DFT results

formula  symmetry  theory  result
rhombohedral Na3NpPu3S8  R-3m  HSE06 hybrid DFT  theoretical minimum direct band gap 2.19 eV
hexagonal MgAu2Al  P6_3/mmc  r2SCAN meta-GGA  C11 192 GPa; C12 88.3 GPa; C13 70.5 GPa; C33 172 GPa; C44 43.0 GPa